r²SCAN gives W₂Pt₂C (P6₃/mmc) a formation energy of -0.18 eV per atom.